intermediate of the gas-phase reaction HN(CH3)2 + SiCl(OSiH3)3 → HCl + Si(OSiH3)3(N(CH3)2), singlet, whose only reacting bonds are the old H-N and the new Si-N; second reactant: a molecular model of a chloride; surface modeled: silica / ωB97M-V//ωB97X-D3(BJ) (remark: not checked against measurements) / enthalpy at 298 K with respect to the infinitely separated reactants -20.4 kJ mol⁻¹
pre-reaction complex of the gas-phase protolysis MoCl4 + (CH3)2NNH2 → Mo(CH3N(CH3)NH)Cl3 + HCl, triplet / PW6B95-D3(BJ)//ωB97X-D3(BJ) (remark: not checked against measurements) / enthalpy at 298 K with respect to the infinitely separated reactants -110.2 kJ mol⁻¹
reactant complex for the gas-phase reaction of Si(CH3)3(OCH3) with SiF(OH)(OSiH3)2 to give Si(CH3)3(OSiF(OSiH3)2) and CH3OH, singlet; second reactant: a molecular model of a silanol beside a fluoride; surface modeled: silica / r2SCAN-D4//ωB97X-D3(BJ) (remark: not checked against measurements) / enthalpy at 298 K with respect to the infinitely separated reactants -41.6 kJ mol⁻¹
reactant-side complex (gas-phase protolysis, Al(CH3)2Cl + N2H4 → Al(NH2NH)(CH3)Cl + CH4), singlet / PW6B95-D3(BJ)//ωB97X-D3(BJ) (remark: not checked against measurements) / enthalpy at 298 K with respect to the infinitely separated reactants -118.8 kJ mol⁻¹
pre-reactive complex of the abstraction IrCl3 + CH3 → IrCl2 + CH3Cl in the gas phase, quartet / ωB97M-V//ωB97X-D3(BJ) (remark: not checked against measurements; strong spin-orbit coupling is left out) / enthalpy at 298 K with respect to the infinitely separated reactants -172.9 kJ mol⁻¹
reactant complex of the gas-phase oxidative addition Pt(acac)2 + HCl → PtH(acac)2Cl, singlet; acac: acetylacetonate / PBE0-D3(BJ)//ωB97X-D3(BJ) (remark: not checked against measurements) / enthalpy at 298 K with respect to the infinitely separated reactants -31.1 kJ mol⁻¹
reactant-side complex (Si(OCH3)3(CH2CH2CH3) + SiF(OSiH3)3 → SiF(OCH3)2(CH2CH2CH3) + Si(OCH3)(OSiH3)3, gas phase), singlet; second reactant: a molecular model of a fluoride; surface modeled: silica / PBE0-D3(BJ)//ωB97X-D3(BJ) (remark: not checked against measurements) / enthalpy at 298 K with respect to the infinitely separated reactants -31.3 kJ mol⁻¹
pre-reaction complex of the gas-phase insertion WOCl4 + SiF2 → WO(SiClF2)Cl3, singlet / r2SCAN-D4//ωB97X-D3(BJ) (remark: not checked against measurements) / enthalpy at 298 K with respect to the infinitely separated reactants -34.6 kJ mol⁻¹